Task: estimate the MACE-MPA-0 (machine-learned potential) result for O9 S2 U1 (P1̄, #2).
Answer: enthalpy of formation -2.01 eV atom⁻¹